First-principles data

NbNi12Al3 (P4/mmm, no. 123) was studied in DFT (r2SCAN), where its cell volume per atom equals 11.2 Å^3/atom.